rhombohedral ordered Cd0.5Hg0.5Se (space group R3m, no. 160), (0001)-plane biaxial strain: -2% by PET-OMAD-S (machine-learned potential) => energy relative to the unstrained cell 5.742 meV/atom, mean in-plane stress, positive in tension -1.635 GPa
trigonal ordered ZnS0.5Se0.5 (space group P3m1, no. 156), (0001)-plane biaxial strain: -1.2% by Stillinger-Weber (force field) => energy relative to the unstrained cell 2.824 meV/atom, mean in-plane stress, positive in tension -1.774 GPa
spinel magnesium gallate (space group Fd-3m, no. 227), (001)-plane biaxial strain: -1% by DFT (PBEsol) => energy relative to the unstrained cell 1.468 meV/atom, mean in-plane stress, positive in tension -2.099 GPa
trigonal W2MoO9 (space group P-3m1, no. 164), (0001)-plane biaxial strain: +1.2% by DFT (PBE) => energy relative to the unstrained cell 3.249 meV/atom, mean in-plane stress, positive in tension 3.389 GPa
tetragonal bismuth chloride oxide (space group P4/nmm, no. 129), +2% strain along the [001] axis, no transverse cell relaxation by PBE+D3(BJ) => energy relative to the unstrained cell 0.753 meV/atom, uniaxial stress, positive in tension 0.855 GPa
hexagonal BaSnGe3O9 (space group P-6c2, no. 188), (10-10)-plane biaxial strain: +1.2% by MACE-MPA-0 (machine-learned potential) => energy relative to the unstrained cell 2.296 meV/atom, mean in-plane stress, positive in tension 1.923 GPa
trigonal Cd3Se2Te (space group P3m1, no. 156), (0001)-plane biaxial strain: +1% by DFT-LDA => energy relative to the unstrained cell 1.505 meV/atom, mean in-plane stress, positive in tension 0.816 GPa
hexagonal ordered W0.5Mo0.5S2 (space group P-6m2, no. 187), (0001)-plane biaxial strain: -1% by PET-OMat-S+D3(BJ) (machine-learned potential) => energy relative to the unstrained cell 3.084 meV/atom, mean in-plane stress, positive in tension -2.844 GPa
W4SeS7 (space group R3m), +0.5% biaxial strain in the (0001) plane by PBE+D3(BJ) => energy relative to the unstrained cell 0.795 meV/atom, mean in-plane stress, positive in tension 1.426 GPa
monoclinic Zr5CN4 (space group C2/m, no. 12), +3% (100) biaxial strain, out-of-plane dimension fixed by MACE-MPA-0 (machine-learned potential) => energy relative to the unstrained cell 37.40 meV/atom, mean in-plane stress, positive in tension 14.78 GPa
Mn2FeNi9 (space group Cmmm), -1% biaxial strain in the (001) plane by MACE-MPA-0 (machine-learned potential) => energy relative to the unstrained cell 2.137 meV/atom, mean in-plane stress, positive in tension -3.103 GPa
tetragonal La2RuCuSb4 (space group P-4m2, no. 115), (100)-plane biaxial strain: +1% by MACE-MPA-0 (machine-learned potential) => energy relative to the unstrained cell 1.359 meV/atom, mean in-plane stress, positive in tension 0.849 GPa